Computed values

Y3BC3 [P4/mmm] was studied in r²SCAN, where its resistivity times mean free path along worst axis equals 56.2 ×10⁻¹⁶ Ω m².
Within HSE, Ga2MgAs2 [P2/m, monoclinic] is found to have a calculated band gap of 0.0 eV.
Within r²SCAN, Rb2In2B2P4O16(OH)2 [P-1] is found to have a nearest neighbours (H–O) of 0.97 Å, a nearest neighbours (B–O) of 1.45 Å, a nearest neighbours (P–O) of 1.51 Å, a nearest neighbours (In–O) of 2.13 Å and a nearest neighbours (Rb–O) of 2.90 Å.
Pb4CdRb3 [Pmmn, orthorhombic] was studied in r²SCAN, where its plasma frequency equals 2.28 eV, its rms Fermi velocity equals 5.14 ×10⁵ m/s, its resistivity times mean free path equals 55.1 ×10⁻¹⁶ Ω m², its lowest plasma frequency equals 0.70 eV, its highest plasma frequency equals 3.18 eV and its resistivity times mean free path along best axis equals 36.0 ×10⁻¹⁶ Ω m².
Within r²SCAN, Al3Au8Cu2 [Cmmm, orthorhombic] is found to have a unscreened plasma energy of free electrons of 6.55 eV, a least unscreened plasma energy over polarisations of 5.34 eV, a plasmonic quality −ε1/ε2 at 633 nm of 1.9, a sunlight absorbed by an opaque piece of 19 %, a daylight through a 10 nm film of 32 % and a width of hyperbolic range of 0.00 eV.
Within r²SCAN, RbAg5S3 [P-62c] is found to have a hole mass (in the ab plane) of 0.92 m_e and a hole mass (along c) of 2.6 m_e.
Cr2SeS2 [Immm] was studied in r²SCAN, where its elastic constant (C11) equals 163 GPa, its elastic constant (C12) equals 31.0 GPa, its elastic constant (C13) equals 58.3 GPa, its elastic constant (C22) equals 205 GPa, its elastic constant (C23) equals 33.6 GPa and its elastic constant (C33) equals 120 GPa.
K5AsS4F2 [Amm2, orthorhombic] was studied in r²SCAN+rVV10, where its energy above hull equals 68 meV/atom, its cohesive energy equals 3.44 eV/atom and its density equals 2.22 g/cm³.
ZnNa2S2 [P21/c, monoclinic] was studied in r²SCAN shifted to the HSE06 gap, where its refractive index at long wavelengths equals 2.04, its electronic permittivity equals 4.16, its refractive index at 589 nm equals 2.12, its birefringence at long wavelengths equals 0.047, its birefringence at 589 nm equals 0.053 and its Abbe number equals 17.
RhLa [P63/mmc, hexagonal] was studied in r²SCAN, where its resistivity times mean free path along worst axis equals 29.8 ×10⁻¹⁶ Ω m².
C14H11N3S2 [P-1] was studied in r²SCAN + spin-orbit coupling, where its valence spin splitting equals 0.00 meV, its valence spin splitting coefficient α equals 0.00 eV Å, its conduction spin splitting equals 0.00 meV and its conduction spin splitting coefficient α equals 0.00 eV Å.
Within r²SCAN, Ca2LiAtO6 [R-3, rhombohedral] is found to have a quadrupole coupling size (Ca) of 3.96 MHz, a highest NQR line (Ca) of 0.849 MHz, a field gradient Vzz (At) of 0.061 ×10²¹ V/m², a field gradient's asymmetry (At) of 0.00, a field gradient Vzz (O) of 13.2 ×10²¹ V/m² and a field gradient's asymmetry (O) of 0.11.
Pb2InP3O11 [P21/c, monoclinic] was studied in r²SCAN, where its electrons per atom (filled shells, Pb 6s) equals 1.9, its band centre from the valence band top (filled shells, Pb 6s) equals -4.65 eV, its electrons per atom (filled shells, Pb 6p) equals 0.8, its band centre from the valence band top (filled shells, Pb 6p) equals -3.34 eV, its electrons per atom (filled shells, In 5s) equals 0.5 and its band centre from the valence band top (filled shells, In 5s) equals -6.46 eV.
HfO6S [Pnma, orthorhombic] was studied in HSE, where its calculated band gap equals 4.9 eV.
Within r²SCAN, Cu4BaP10 [R3m, rhombohedral] is found to have a bulk modulus of 83 GPa.
Within r²SCAN+rVV10, Rb5Se3 [I4/m, tetragonal] is found to have a volume of 35 Å³/atom.
Within r²SCAN+U, MnNa2O2 [C2/c, monoclinic] is found to have an electrons per atom (filled shells, Mn 3d) of 5.2, a band centre from the valence band top (filled shells, Mn 3d) of -2.22 eV, an electrons per atom (filled shells, O 2p) of 5.3 and a band centre from the valence band top (filled shells, O 2p) of -2.57 eV.
FrGaS2O8 [P-3, trigonal] was studied in r²SCAN, where its hole mass (in the ab plane) equals 6.2 m_e and its hole mass (along c) equals 3.4 m_e.
NpFrF6 [P-1, triclinic] was studied in r²SCAN+U, where its electrons per atom (filled shells, Np 6d) equals 1.3, its band centre from the valence band top (filled shells, Np 6d) equals -4.20 eV, its electrons per atom (filled shells, Np 5f) equals 3.4, its band centre from the valence band top (filled shells, Np 5f) equals -1.81 eV, its electrons per atom (filled shells, F 2p) equals 5.4 and its band centre from the valence band top (filled shells, F 2p) equals -3.28 eV.
Within r²SCAN, Sn3AgRh4La2 [P-4m2, tetragonal] is found to have a mean Bader charge (La) of 1.62 e, a mean Bader charge (Rh) of -0.90 e, a mean Bader charge (Ag) of -0.24 e and a mean Bader charge (Sn) of 0.21 e.
Within r²SCAN, Zr3Co2Ga4 [C2/m] is found to have an electrons per atom (filled shells, Ga 4p) of 2.4 and a band centre from the Fermi level (filled shells, Ga 4p) of -2.70 eV.
Within r²SCAN, Re4Zr9B [P63/mmc, hexagonal] is found to have an absorption of a small sphere in water (400 to 700 nm) of 11 μm²/μm³ and an absorption of a small sphere in water (700 to 1350 nm) of 4.2 μm²/μm³.
Au6CuMg5 [Immm, orthorhombic] was studied in r²SCAN, where its interband ε2 (0.5 eV) equals 86, its interband ε2 (0.75 eV) equals 31, its interband ε2 (1 eV) equals 23, its interband ε2 (1.25 eV) equals 24, its interband ε2 (1.5 eV) equals 25 and its interband ε2 (2 eV) equals 14.
Within r²SCAN, Rh2Ni5Fe4 [P-1, triclinic] is found to have a nearest neighbours (Fe–Fe) of 2.49 Å, a nearest neighbours (Fe–Ni) of 2.49 Å and a nearest neighbours (Ni–Rh) of 2.54 Å.
PtCa2Ba [Cmcm, orthorhombic] was studied in r²SCAN, where its absorption of a small sphere in water (400 to 700 nm) equals 40 μm²/μm³ and its absorption of a small sphere in water (700 to 1350 nm) equals 7.8 μm²/μm³.
Within r²SCAN+rVV10, LiAsI4 [C2/c] is found to have a nearest neighbours (As–I) of 2.68 Å and a nearest neighbours (Li–I) of 2.89 Å.
K2CaCr2O8·2H2O [P-1, triclinic] was studied in r²SCAN shifted to the HSE06 gap, where its refractive index at 589 nm (at 14° from a) equals 1.84, its refractive index at 589 nm (at 24° from c) equals 1.85 and its refractive index at 589 nm (at 21° from b) equals 1.89.
Within r²SCAN, CaYAu5Ga2 [P4/mmm] is found to have a mean Bader charge (Ca) of 1.43 e, a mean Bader charge (Y) of 1.83 e, a mean Bader charge (Au) of -0.75 e and a mean Bader charge (Ga) of 0.23 e.
MoRbF4 [P21/c, monoclinic] was studied in r²SCAN+U, where its calculated least direct gap equals 3.96 eV.
Within r²SCAN, Ga3Nb2Ge [C2/m, monoclinic] is found to have a nearest neighbours (Ga–Ga) of 2.47 Å, a nearest neighbours (Ge–Ge) of 2.59 Å and a nearest neighbours (Nb–Ge) of 2.62 Å.
Within r²SCAN, Ba3OsN3 [P63/m] is found to have a density of 6.58 g/cm³.
Fe7Co [Immm] was studied in r²SCAN, where its plasma frequency equals 6.10 eV, its rms Fermi velocity equals 5.30 ×10⁵ m/s, its resistivity times mean free path equals 9.19 ×10⁻¹⁶ Ω m², its lowest plasma frequency equals 5.96 eV, its highest plasma frequency equals 6.32 eV and its resistivity times mean free path along best axis equals 7.61 ×10⁻¹⁶ Ω m².